Calculated properties

compound & symmetry & case & functional & remark & result \\
\hline
In2MoO6 & P42/mnm & interstitial Mo, in the growth that favours it most & r2SCAN with HSE06 band edges & further charges may be stable & ΔH$_f$ (E$_F$ = E$_{VBM}$ + E$_g$/2) -5.24 eV \\
Tl$_4$LaF$_7$ & C2/m & - & r2SCAN+rVV10 & - & mean atomic volume 20.3 Å^3/atom \\